crystal  space group  method  result
TlCuF4  I4/mcm  DFT-r2SCAN  saturation magnetisation μ_0M_s 0.087 T; spin polarisation at the Fermi level -22 %
C28H34Cl4Cu2N4O2  P1  r2SCAN+rVV10  C 2p PDOS per atom integrated over occupied states 2.8; VBM-referenced center of mass of the occupied C 2p partial DOS -5.18 eV; O 2p PDOS per atom integrated over occupied states 5.0; VBM-referenced center of mass of the occupied O 2p partial DOS -4.50 eV; Cl 3p PDOS per atom integrated over occupied states 5.6; VBM-referenced center of mass of the occupied Cl 3p partial DOS -1.72 eV
La2NiPaS5  Cmc21  DFT-r2SCAN  volume 21.9 Å³ per atom
BaMg2IrGa  P4/mmm  DFT-r2SCAN  elastic stiffness constant C11 150 GPa; elastic stiffness constant C12 6.7 GPa; elastic stiffness constant C13 10.5 GPa; elastic stiffness constant C33 207 GPa; elastic stiffness constant C44 16.2 GPa; elastic stiffness constant C66 14.1 GPa
Nb5Mo4Co  P4/mmm  DFT-r2SCAN  resistivity–mean free path product along the worst axis 16.0 ×10⁻¹⁶ Ω m²; spin polarisation of the current -11 %
SrCuAu4Sn2  R-3m  DFT-r2SCAN  R(450 nm) 54 %; R(550 nm) 60 %; R(633 nm) 70 %; R(650 nm) 71 %
TlCeAlS4  P21/m  r2SCAN+rVV10  ⟨q_Bader⟩(Tl) 0.70 e; ⟨q_Bader⟩(Ce) 1.98 e; ⟨q_Bader⟩(Al) 2.34 e; ⟨q_Bader⟩(S) -1.26 e
TiCo2Zn  Fm-3m  DFT-r2SCAN  volume 12.2 Å³ per atom
RhIrPdPt  R3m  DFT-r2SCAN  volume 14.5 Å³ per atom
Ca3AsP  C2/c  r2SCAN+rVV10  first-neighbor distance r(Ca–P) 2.80 Å; first-neighbor distance r(Ca–As) 2.87 Å
LaPdBi  P63mc  r2SCAN+rVV10  first-neighbor distance r(Pd–Bi) 2.82 Å; first-neighbor distance r(La–Pd) 3.11 Å
Pd12AgSn3  P4/mmm  DFT-r2SCAN  N(EF) 0.69 per eV per atom